Computed values

| compound | case | theory | minimum W-C distance to the leaving ligand in the reactant [Å] | max. W-C bond length, leaving ligand in reactant [Å] | total Wiberg-Mayer bond order to the leaving ligand | Bader charge of the leaving ligand in the reactant [e] | ΔE$_{elec}$ for dissociation into unrelaxed fragments [kJ/mol] |
|---|---|---|---|---|---|---|---|
| gas-phase reaction W(vtms)(CO)5 → W(CO)5 + SiMe3(vinyl) | vtms: vinyltrimethylsilane | PBE0-D3(BJ) | 2.402 | 2.430 | 0.62 | -0.09 | 195 |